Calculated properties

crystal  theory  W_sep [J m-2]  minimum interfacial distance [Å]  interface dipole Δ [eV]
tetragonal MgF2(100)/olivine-type BeAl2O4(010), coincidence cell 2  r2SCAN+rVV10  1.27  1.72  0.273